Simulation summary

HfS2(P-3m1):Br_S 1.04%, 3.1×10²⁰ cm⁻³, bulk layered crystal, periodic array of neutral dopants, at the undoped r2SCAN+rVV10 lattice, no spin-orbit coupling by r2SCAN on r2SCAN+rVV10 geometries (remark: not checked against measurements) → Fermi level relative to the conduction band minimum of the undoped host at the same electron concentration with a jellium background 0.075 eV
Si3Ge (P-4m2) with Te on 3.12% of the Ge sites (3.8×10²⁰ cm⁻³), ordered alloy, periodic array of neutral dopants, at the undoped r2SCAN lattice, no spin-orbit coupling by TASK on r2SCAN geometries (remark: not checked against measurements) → Fermi energy measured from the bottom of the conduction band for rigid filling of the undoped host bands with as many electrons 0.456 eV, electronic density of states at EF from the undoped band structure, rigidly filled with the same number of conduction electrons 4e+21 per eV per cm³
Zn2SnO4 (P4122) with 25% Ta substitution for Sn (3.1×10²¹ cm⁻³), periodic array of neutral dopants, at the undoped r2SCAN lattice, no spin-orbit coupling by HSE06 on r2SCAN geometries (remark: not checked against measurements) → Fermi level relative to the conduction band minimum of the undoped host at the same electron concentration with a jellium background 2.056 eV
substitutionally Al-doped w-CdSe (P6_3mc), Al on 6.25% of the Cd sites, 1.1×10²¹ cm⁻³, periodic array of neutral dopants, at the undoped r2SCAN+rVV10 lattice, no spin-orbit coupling by r²SCAN (remark: not checked against measurements) → Fermi level relative to the conduction band minimum of the undoped host at the same electron concentration with a jellium background 1.508 eV
cubic ZnS (F-43m) with Cl on 3.12% of the S sites (8.0×10²⁰ cm⁻³), periodic array of neutral dopants, at the undoped r2SCAN lattice, no spin-orbit coupling by r²SCAN (remark: not checked against measurements; the sampled k-points may miss some valleys) → Fermi level relative to the conduction band minimum of the undoped host at the same electron concentration with a jellium background 1.013 eV
cubic BN (F-43m) doped with Si on 3.12% of the B sites (2.7×10²¹ cm⁻³), periodic array of neutral dopants, at the undoped r2SCAN lattice, no spin-orbit coupling by TASK on r2SCAN geometries (remark: not checked against measurements) → Fermi energy measured from the bottom of the conduction band for rigid filling of the undoped host bands with as many electrons 0.785 eV, electronic density of states at EF from the undoped band structure, rigidly filled with the same number of conduction electrons 5.5e+21 per eV per cm³
heavily tin-doped InAlP2 (P-4m2) with 12.5% indium-site substitution (1.4×10²¹ cm⁻³), ordered alloy, periodic array of neutral dopants, at the undoped r2SCAN lattice, no spin-orbit coupling by r²SCAN (remark: not checked against measurements) → Fermi energy measured from the bottom of the conduction band for rigid filling of the undoped host bands with as many electrons 0.377 eV, electronic density of states at EF from the undoped band structure, rigidly filled with the same number of conduction electrons 7.2e+21 per eV per cm³
Zn-site-doped ZnO (P63mc, [Ce]/([Ce]+[Zn]) = 2.78%, N_Ce = 1.2×10²¹ cm⁻³), periodic array of neutral dopants, at the undoped r2SCAN lattice, site symmetry m, no spin-orbit coupling by r²SCAN (remark: not checked against measurements; another form is close in energy, and other methods may prefer it) → Fermi level relative to the conduction band minimum of the undoped host at the same electron concentration with a jellium background 1.222 eV